DFT results

compound & space group & case & theory & remark & result \\
\hline
(2×1) Si(001) with H termination everywhere else & - & band of the antisymmetric Si-H stretch of SiH3 bonded to Ge (2 modes per cell) at the reacting site after the step SiH3CH3(g) → SiH3* + CH3* (at neighbouring atoms of two dimers in one row (bare Ge and bare Ge)), 2.4 nm² surface cell & rev-vdW-DF2 & not checked against measurements; the product may have lower forms & infrared intensity per cell for polarization perpendicular to the surface 7.1 km/mol \\
the gas-phase reaction SiCl4(NCMe) → SiCl4 + MeCN & - & NCMe: acetonitrile & ωB97M-V//PBE0-D3(BJ) & not checked against measurements; a ligand is only loosely held & BDE_298 7.0 kJ/mol; reaction Gibbs free energy at 298 K and 1 bar -24 kJ/mol; reaction Gibbs free energy at 500 K and 1 bar -50 kJ/mol; reaction Gibbs free energy at 700 K and 1 bar -76 kJ/mol \\
a free-standing (110) film of 2 cation layers cut from tetragonal (P42/nmc) ZrO2 & - & indexed on a 3.6 × 3.6 × 5.2 Å cell, bare, held to its symmetry & r²SCAN+rVV10 & not checked against measurements & total energy of the corresponding bulk phase relative to the bulk m-phase (P21/c) 60.9 meV per cation \\
an interstitial O2 molecule in amorphous In-Ga-Zn oxide (In:Ga:Zn = 1:1:2) & - & at a site beside a void where it rests at charge 0 as a triplet O2 molecule, with O bonded to no metal, and O bonded to no metal & HISS & a learned potential made the glass; not checked against measurements, and a related check on crystals missed; one site in one model; includes a lasting rearrangement of the glass & trap depth E$_{c}$ − E$_{t}$ (0/2-) 1.29 eV; trap depth E$_{c}$ − E$_{t}$ (0/-) 0.95 eV; trap depth E$_{c}$ − E$_{t}$ (-/2-) 1.63 eV \\
amorphous SiO$_{2}$ with 4.1 OH per 100 Å² of surface & - & reaction O-H* + SiPh(OMe)3 → O-SiPh(OMe)2* + MeOH (SiPh(OMe)3 = trimethoxy(phenyl)silane), lateral cell area 1.45 nm², under 10 Pa of gas & transition-state theory on HSE06-D3(BJ)//r²SCAN+rVV10 & r2SCAN+rVV10 missed its lab check on sticking probabilities; one patch of a glass that a learned potential made; the slab has a lower form & Arrhenius activation energy of the reaction from the adsorbed state at 250 °C 1.42 eV; log10(k/s⁻¹) from the adsorbed state at 250 °C -2.8; log10(k$_{rev}$/s⁻¹) at 250 °C -2.8; log10 of the probability of reaction per gas-surface collision at 250 °C -8.2 \\
180° domain wall on (010) in polar orthorhombic (Pca21) Hf$_{0.5}$Zr$_{0.5}$O$_{2}$ & - & with the tetragonal pattern kept and the polar layers in register, cations ordered in planes that alternate along c, at -2% biaxial strain across the polar axis & LDA on r²SCAN+rVV10 geometries & not checked against measurements & σ$_{DW}$ 386.9 mJ/m²; areal energy barrier for the whole domain wall to move by one step, oxygen not leaving its cation tetrahedron 68.8 mJ/m² \\
BCl$_{3}$ adsorbed on a bare AlN(10$\bar{1}$0) slab & - & not dissociated, surface concentration 1.08E14 cm-2 & r²SCAN+rVV10 & at best metastable, as a reacted form is lower in r2SCAN+rVV10 & shortest Cl(adsorbate)-Al(surface) bond length 2.67 Å; largest change in B-Cl bond length on adsorption 0.028 Å \\
(Sc, W) co-doped rutile TiO$_{2}$ with 2 Sc and 1 W on Ti sites in 8 formula units & - & minimum-energy arrangement among those tried, cell and ions relaxed to zero stress, Imm2, a ≤ b along the undistorted rutile axes & r²SCAN+rVV10 & not checked against measurements; undoped rutile TiO2 comes out much too soft; includes local shifts around the defects & average Ti polar off-centering along a 0.014 Å; mean polar displacement Δ_Ti along b 0.014 Å; average polar shift of Ti in the c direction 0.000 Å \\
intermetallic Ni$_{2}$VGa & Fm$\bar{3}$m & cell and coordinates from the r²SCAN meta-GGA & r²SCAN + Boltzmann transport with a constant mean free path & not checked against measurements; the lattice has imaginary phonons at 295 K in one or more functionals & relative resistivity change in a transverse magnetic field (orbital effect, averaged over three axes, B times mean free path of 100 T nm) 0.50 %; relative resistivity change in a transverse magnetic field (orbital effect, averaged over three axes, B times mean free path of 1000 T nm) 30 %; three-axis-averaged longitudinal orbital magnetoresistance at Bλ = 100 T·nm 0.19 %; three-axis-averaged longitudinal orbital magnetoresistance at Bλ = 1000 T·nm 3.7 % \\
W adatom on free-standing 1L 1H-MoS$_{2}$ with a V_Mo + 3V_S defect complex of adjacent sites, cut from the upper face & - & as adsorbed, bottom-side approach & r²SCAN+rVV10 & this method missed its lab check & height above the mid-plane of the sheet -0.15 Å \\
diamond (carbon) & - & interstitial H complexed with interstitial H, lowest formation energy configuration for each q & DD-r²SCAN & - & V$_{rel}$ (q = 0) 7.6 Å³; strain derivative of the formation energy in charge state 0 under tensile biaxial strain in the (001) plane -397 meV/%; minimum ∂E$_{form}$/∂ε over orientations, uniaxial tension along [110] with lateral relaxation, charge state 0 -287 meV/%; dE_f/dε for uniaxial stress ∥ [110] (ε > 0 in tension, q = 0, max. over orientations) -106 meV/% \\
ruthenium metal (Ru) & P6$_{3}$/mmc & substitutional I impurity & RPBE + defect scattering theory & - & average residual resistivity per at.% over crystal directions, dilute limit 9.93 μΩ cm per at.% \\
β-gallia & C2/m & substitutional Cu impurity at the Ga site, charge -1, spin 1/2, on the Ga site with 6 O at a mean 2.00 Å, about C1 symmetry, nucleus: O with 3 Ga at 1.85 to 2.07 Å and 1 Cu at 1.99 Å, 1.99 Å from the atom with the most spin & PBEsol on HSE06 geometries & - & a$_{iso}$(¹⁷O) -42.5 MHz; uniaxial hyperfine constant b of the oxygen-17 nucleus (A∥ = a + 2b) -16.8 MHz; ¹⁷O quadrupolar coupling constant C$_{Q}$ -2.21 MHz; integrated spin magnetization in the atom's Voronoi volume 0.102 electrons \\
Sc-substituted polar orthorhombic HfO$_{2}$ with Sc on 6.25% of cation sites and 1.56% of the O sites vacant to compensate it & - & ε$_{biax}$ = +2%, (001) film, one Hf$_{30}$Sc$_{2}$O$_{63}$ SQS, monodomain, axes: 1 long, 3 along P (P = 0 in fluorite) & r²SCAN+rVV10 & not checked against measurements & piezoelectric tensor component e$_{33}$ -1.88 C/m²; piezoelectric tensor component e$_{31}$ -2.64 C/m²; piezoelectric tensor component e$_{32}$ -1.65 C/m²; piezoelectric tensor component e$_{15}$ -0.51 C/m²; piezoelectric tensor component e$_{24}$ 0.42 C/m² \\
wolfram (W) & Im$\bar{3}$m & crystal surface cut parallel to the (4 3 $\bar{1}$) plane, unreconstructed (110) vicinal & LDA on rescaled PBEsol geometries & not checked against measurements & work function φ 4.8 eV \\
reaction Al(CH3)3* → Al(CH3)2* + CH3* on Al-terminated RuAl(100) precovered with 2.5 acac per nm² & - & 1.61 nm² cell, acac: acetylacetonate & r²SCAN+rVV10//rev-vdW-DF2 & the same calculation in rev-vdW-DF2 missed its lab check on clean surfaces' barriers; it binds differently on the clean surface; the clean surface's cell may differ in width & E$_{TS}$(covered) − E$_{TS}$(clean), both relative to the gas phase 0.43 eV \\
gas-phase reaction Ru(C2H5)Cp(CO)2 → RuHCp(CO)2 + C2H4 & - & - & r²SCAN+rVV10//PBE0-D3(BJ) & the same calculation in ωB97M-V missed its lab check on main-group barriers; a bond opens before this saddle, over an unknown barrier & activation enthalpy at 298 K (one step) 195.1 kJ/mol \\
reaction Ta(NH3)* → Ta* + NH3* on N-terminated ε-TaN(10-11) & - & - & r²SCAN+rVV10//rev-vdW-DF2 & this method puts whole depositions too far uphill & reaction energy at infinite separation of the adsorbed species -0.01 eV \\
gaseous [V(SH)4]2 & - & - & ωB97M-V//PBE0-D3(BJ) & a ground state's spin is unsure & multiplicity (2S + 1) of the ground state 3 \\
free pair of neutral lanthanum and tungsten atoms & - & lowest potential curve found, separated-atom asymptote set to zero & scalar-relativistic Hartree-Fock & not checked against measurements; lacks spin-orbit coupling, which matters here & potential energy of interaction with the atoms 1.1 Å apart 205.9 eV; potential energy of interaction with the atoms 1.2 Å apart 133.3 eV; potential energy of interaction with the atoms 1.3 Å apart 87.12 eV; potential energy of interaction with the atoms 1.4 Å apart 56.46 eV; potential energy of interaction with the atoms 1.5 Å apart 36.59 eV; potential energy of interaction with the atoms 1.6 Å apart 23.72 eV \\
the gas-phase dissociation TiCl3(NHMe) → TiCl2(NHMe) + Cl & - & - & ωB97M-V//ωB97X-D3(BJ) & not checked against measurements & 0 K bond dissociation energy 3.90 eV \\
amorphous In-Ga-Zn-O (In:Ga:Zn = 3:2:1) & - & Zn atom (bonded to 5 O; 3.61 Å from the defect) at an O vacancy holding one H (charge -1; as H on metal; the missing O was bonded to 3 In and 1 Ga; nearest metals Ga at 2.0 Å, In at 2.3 Å, In at 2.3 Å, In at 2.8 Å and Zn at 3.5 Å) & DFT-r2SCAN & not checked against measurements; a learned potential made the glass; it may ionize in a larger cell; metals trap two of the electrons, and in HSE06 such forms are almost never as stable as charge +1; includes a lasting rearrangement of the glass; without the cell's charged background, about 0.2 eV higher per unit of positive charge; with the core hole its sign may differ & Zn 1s binding energy shift without final-state effects, relative to the Zn average in the defect-free film 0.05 eV; initial-state Zn 1s core-level binding energy shift relative to the same atom in the defect-free structure 0.00 eV \\
SiF$_{3}$-OAs(OH)$_{2}$ + HF$_{2}$⁻ reaction in water (Si–O cleavage, cluster model of arsenic-doped oxide) & - & microsolvated by 3 extra waters, 1 mol/L etchant, associative route & LC-ωPBE-D3(BJ)/SMD//B3LYP-D4 & this method missed its lab check & Gibbs energy of the third reaction intermediate (adduct) minus the summed Gibbs energies of the individual reactants at 25 °C -18.2 kJ/mol; Gibbs energy of the fourth transition state relative to the separated reactants (Si-F forms and H transfer, 25 °C) 7.2 kJ/mol; ΔG(INT4) vs. separated reactants (adduct, 25 °C) -20.5 kJ/mol; G$_{rel}$ of the 5th intermediate (adduct, T = 25 °C, referenced to separated reactants) -39.7 kJ/mol; free-energy change at 25 °C on going from the separated reactants to the sixth transition state (cleavage of the Si-O bond) -15.5 kJ/mol; ΔG$_{PC}$ relative to isolated reactants (T = 25 °C) -45.4 kJ/mol \\
Co monomer on Rh(111) & - & - & r²SCAN+rVV10 & this method missed its lab check on metal adatoms; the slab's magnetism may be an artefact & E$_{ads}$ (vs. isolated atom, negative = bound) -3.816 eV \\